{"compound": "monoclinic ZrO₂", "space_group": "No. 14", "system": "oxygen–zirconium divacancy (V_{O}–V_{Zr}), charge -1, spin 1/2, on the O site with 3 Zr at a mean 2.09 Å, about C1 symmetry", "method": "PBEsol on HSE06 geometries", "remark": "this charge is never the stable one", "net spin on all the O atoms [electrons]": 1.03, "net spin on all the Zr atoms [electrons]": -0.03}